Simulation summary

Formula, Space group, Case, Theory, "Distance from the Rh atom to its nearest neighbour, N (charge +1) [Å]", Displacement of the Rh atom from the lattice site (charge +1) [Å], "Distance from the Rh atom to its nearest neighbour, N (charge 0) [Å]", Displacement of the Rh atom from the lattice site (charge 0) [Å], "Distance from the Rh atom to its nearest neighbour, N (charge -1) [Å]", Displacement of the Rh atom from the lattice site (charge -1) [Å]
CN4Si2, Aea2, rhodium substitutional on carbon (Rh_C), DD-RSH-CAM, 1.76, 1.28, 1.75, 1.16, 1.75, 1.28